| crystal | symmetry | theory | remark | energy of formation [eV/atom] | measured |
|---|---|---|---|---|---|
| intermetallic YPd7 | Fm-3m | SG4 | - | -0.42 | - |
| intermetallic LaPt5Al2 | I4/mmm | vdW-DF3-opt2 | - | -0.99 | - |
| HfV2MoO6 (hafnium vanadium molybdenum oxide) | R3 | DFT-PBEsol | doubtful | -2.35 | - |
| Mg6Se2TeS3 | P1 | PBEsol+D3(BJ) | doubtful: it includes the strain energy of another functional's geometry | -1.26 | - |
| In6P5Sb | P3m1 | DFT (r2SCAN) | - | -0.31 | - |
| AuInS2 (gold indium sulfide) | P-4m2 | PET-OMAD-S (machine-learned potential) | - | -0.27 | - |
| intermetallic Au2AgSn2 | P3m1 | DFT-PBEsol | - | -0.08 | - |
| PbSi3Ge4 | P3m1 | PBEsol+SOC | doubtful: it includes the strain energy of another functional's geometry | 0.18 | - |
| intermetallic Hf6TaNbAl4 | C2/m | PET-OMAD-S (machine-learned potential) | - | -0.28 | - |
| BeCdZnTe2Se | C2 | DFT-PBEsol | - | -0.42 | - |
| intermetallic TiAl5Mo3Ni3 | Cmm2 | MACE-MPA-0 (machine-learned potential) | - | -0.36 | - |
| Nb2S3O | Pm | DFT (r2SCAN) | doubtful: it includes the strain energy of another functional's geometry | -1.52 | - |
| BaHOAt | C2/m | r2SCAN+D3(BJ) | - | -2.08 | - |
| HfTiC2 | Pmmn | rev-vdW-DF2 | - | -1.02 | - |
| Sn2Ge3C | Imm2 | DFT (LDA) | - | 0.45 | - |
| intermetallic NiAl2 | Immm | MS-PBEl | - | -0.40 | - |
| GeVTe3 | R-3 | DFT (r2SCAN) | doubtful: it includes the strain energy of another functional's geometry | -0.32 | - |
| Zr3AuZn2 | P4/mmm | WC | doubtful: it includes the strain energy of another functional's geometry | -0.37 | - |
| Si4As7N | R3 | vdW-DF2 | - | 0.33 | - |
| Nd2W2O9 (neodymium tungsten oxide) | P-1 | DFT-PBEsol | - | -2.77 | - |
| alpha-PbO2-type calcium chloride | - | r2SCAN+D3(BJ) | doubtful: it includes the strain energy of another functional's geometry | -2.80 | CaCl2 (Pnnm): formation enthalpy -190 kcal/mol |
| Mg4SSe3 | R3m | DFT (LDA) | - | -1.30 | - |
| Ca2HfNbN4 | P2/m | r2SCAN+rVV10 | - | -1.67 | - |
| SrCaMgS3 (strontium calcium magnesium sulfide) | C2/c | DFT (r2SCAN) | - | -2.14 | - |
| Cd4Zn3Te7 (cadmium zinc telluride) | R3m | DFT (r2SCAN) | - | -0.54 | - |
| K2Cu2SeTe | P-6m2 | AM05 | doubtful: it includes the strain energy of another functional's geometry | -0.54 | - |
| Na4Cl3Br | Pm-3m | DFT-PBEsol | - | -1.80 | - |
| K4SiGeAs4 | I222 | DFT (LDA) | - | -0.45 | - |
| intermetallic Zn2Al | C2/m | r2SCAN+SOC | - | 0.04 | - |
| VNICl3 | P-1 | mBEEF | doubtful: it includes the strain energy of another functional's geometry | -0.77 | - |
| HfSn3Zr4O2 (hafnium tin zirconium oxide) | Fmmm | DFT (r2SCAN) | - | -1.00 | - |
| CdPbAsSb | Cc | hybrid DFT (HSE06) | doubtful: it includes the strain energy of another functional's geometry | -0.01 | - |